1. zinc blende Al0.67Sc0.33N with compensating vacancies on 4.17% of the cation sites and compensating vacancies on 4.17% of the N sites, stress-free, one quasi-random Al30Sc16N46 cell: HSE06 on r2SCAN+rVV10 geometries (remark: not checked against measurements) valence band offset relative to the wurtzite phase (anion-aligned) 0.15 eV, CBO with respect to the wurtzite phase (anion-aligned, positive if higher than in wurtzite) -0.27 eV
2. amorphous InGaZnO$_4$, Ga atom (neighbours O at 1.87, 1.87 and 1.90 Å; H at 1.77 Å; nearest metal Zn at 2.90 Å; 1.74 Å from the defect) at an O vacancy holding one H (charge 0; as H on metal; the missing O was bonded to 3 In and 1 Ga; nearest metals Ga at 1.7 Å, In at 2.0 Å, In at 2.3 Å, In at 2.5 Å and Ga at 3.4 Å): DFT-r2SCAN (remark: a learned potential made the glass; this form is never the stable one in HSE06) l = 0 component of the spin population in the atom's PAW augmentation sphere 0.033 electrons, atomic p spin population (PAW sphere) 0.058 electrons, d component of the site-projected spin magnetisation (PAW sphere) 0.011 electrons
3. reaction Al(Me-amd)* → Al* + Me-amd* on Al/Co-terminated CoAl(110), Me-amd: N,N'-dimethylacetamidinate: RPBE//rev-vdW-DF2 (remark: a much lower path may exist; DFT didn't follow the whole path) barrier height from the adsorbed reactant to the transition state 2.04 eV
4. ZrO$_2$ with the monoclinic P21/c structure and 12.5% cationic substitution by Si, stress-free, one quasi-random Zr28Si4O64 cell: r2SCAN+rVV10 (remark: not checked against measurements; the monoclinic phase is strongly distorted; a more distorted form of the stress-free monoclinic phase is lower) polycrystalline bulk modulus in the Hill approximation 175 GPa, Hill-averaged shear modulus 70 GPa
5. the gas-phase reaction cyclo[CH2CH2CH2CH2CHCH] → cyclo[CH2CH2CHCH2CHCH] + H: ωB97M-V//PBE0-D3(BJ) (remark: not checked against measurements) reaction enthalpy at 298 K 410.9 kJ mol⁻¹
6. H-occupied O vacancy in amorphous In-Ga oxide with In:Ga = 3:1, mean over sites, Fermi level at the conduction band minimum, against ½O2 and ½H2: DFT-r2SCAN (remark: a learned potential made the glass; not checked against measurements) formation energy of the defect in the +1 charge state 2.94 eV
7. MoCl4 adsorbed on Si-terminated hexagonal MoSi2(10-11): r2SCAN+rVV10//rev-vdW-DF2 (remark: the same calculation in rev-vdW-DF2 missed its lab check on binding energies; the surface itself rearranges; some starts fell apart, so it may be short-lived) harmonic-oscillator adsorption free energy at 10 Pa, 200 °C -1.02 eV, harmonic-oscillator adsorption free energy at 10 Pa, 300 °C -0.74 eV, harmonic-oscillator adsorption free energy at 10 Pa, 400 °C -0.45 eV
8. MFM capacitor of tetragonal (P4mm) PbTiO$_3$ (001) with its Ir-terminated IrAl(001) top and bottom electrodes shorted, 17 cation planes thick, ending in TiO2, CsCl-type IrAl strained to fit the film, abrupt single-domain model, planes counted from the interface that the polarization points away from: r2SCAN+rVV10 (remark: not checked against measurements; the electrode is strained by up to 8.3%) out-of-plane polar displacement of cations relative to anions in cation layer 1 0.26 Å, out-of-plane polar displacement of cations relative to anions in cation layer 2 0.36 Å, out-of-plane polar displacement of cations relative to anions in cation layer 3 0.29 Å, out-of-plane polar displacement of cations relative to anions in cation layer 4 0.38 Å, out-of-plane polar displacement of cations relative to anions in cation layer 5 0.29 Å, out-of-plane polar displacement of cations relative to anions in cation layer 6 0.38 Å
9. chain-C6 adsorbed on Si-terminated NbSi2(10-12), chain-C6: a chain of bare carbon atoms: r2SCAN+rVV10//rev-vdW-DF2 (remark: the same calculation in rev-vdW-DF2 missed its lab check) formation energy relative to CH$_4$(g) and H$_2$(g) 10.09 eV
10. reaction Al(Me-amd)Cl* → AlCl* + Me-amd* on Al-terminated RuAl(100), Me-amd: N,N'-dimethylacetamidinate: r2SCAN+rVV10//rev-vdW-DF2 (remark: this method puts whole depositions too far uphill) Δ$_r$E for separately adsorbed species 0.24 eV
11. adsorbed Ir(CH$_3$C(O)CHC(CH$_2$)O)(CO)$_2$ on the aluminum/iridium-terminated (110) surface of IrAl: RPBE//rev-vdW-DF2 (remark: the same calculation in rev-vdW-DF2 missed its lab check) energy of formation from Ir(s), CH$_4$(g), H$_2$O(g) and H$_2$(g) 10.10 eV
12. In-Ga-Zn oxide (amorphous, 3:1:2 metal atomic ratio), Zn atom (neighbours O at 1.87, 1.91, 2.07 and 2.23 Å; H at 1.96 Å; nearest metal Zn at 2.88 Å; 1.96 Å from the defect) at an O vacancy holding two H (charge +1; as two H on metals; the missing O was bonded to 2 In, 1 Ga and 1 Zn; nearest metals In at 2.1 Å, In at 2.1 Å, Ga at 2.3 Å, Zn at 2.8 Å and Ga at 3.3 Å): DFT-r2SCAN (remark: a learned potential made the glass; the isotropic part lacks core polarization; this form is never the stable one in HSE06) isotropic HFCC of ⁶⁷Zn -45.3 MHz, smallest-magnitude principal component of the zinc-67 hyperfine interaction -37.9 MHz, ⁶⁷Zn HFC tensor principal value of intermediate magnitude -40.8 MHz, largest-magnitude ⁶⁷Zn A-tensor principal component -57.3 MHz
13. 4H-SiC (space group P6$_3$mc), substitutional S on the C site, 4H polytype, hexagonal (h) C site, neutral, averaged over directions: PBEsol (partly with r2SCAN force constants) + T-matrix and Boltzmann transport (remark: the same calculation in r2SCAN missed its lab check; from a small supercell, whose images affect the defect strongly) 300 K lattice thermal conductivity at a defect density of 1E17 cm-3 425 W m⁻¹ K⁻¹, k$_L$ (300 K, defect conc. 1e18 cm⁻³) 417 W m⁻¹ K⁻¹, κ$_{ph}$ (T = 300 K, n$_{def}$ = 1 × 10¹⁹ cm⁻³) 363 W m⁻¹ K⁻¹, κ$_L$ at 300 K with 1 × 10²⁰ defects/cm³ 218 W m⁻¹ K⁻¹, phonon heat conductivity for 1 × 10²¹ defects per cubic centimeter at 300 K 98.7 W m⁻¹ K⁻¹
14. elementary step CH$_2$C* + O* → CHC* + OH* on Ru(10$\bar{1}$5): harmonic transition-state theory on optB88-vdW//rev-vdW-DF2 (remark: the same calculation in rev-vdW-DF2 missed its lab check on barriers) log10 of the site-normalized forward rate constant in s⁻¹ at unit coverages, 200 °C -1.8, log10 of the site-normalized forward rate constant in s⁻¹ at unit coverages, 300 °C 0.8, log10 of the site-normalized forward rate constant in s⁻¹ at unit coverages, 400 °C 2.7, 300 °C reverse rate constant per site at unit coverages, log10(k/s⁻¹) -0.3
15. cubic Zr$_3$Al (space group Pm$\bar{3}$m), N interstitial defect: LAK + defect scattering theory (remark: not checked against measurements) residual resistivity per atomic percent in the dilute limit 29.8 μΩ cm per at.%
16. loss of one Cl from adsorbed cyclopentadienyltitanium trichloride to AlCl2* producing CpTiCl2* and AlCl3* on Al-terminated γ-TiAl(110): harmonic transition-state theory on RPBE//rev-vdW-DF2 (remark: may include the slab's own magnetism; the program warned about an electronic state; the saddle is only one stage's, and another may be higher; DFT didn't follow the whole path) 300 °C reverse rate constant per site at unit coverages, log10(k/s⁻¹) 6.4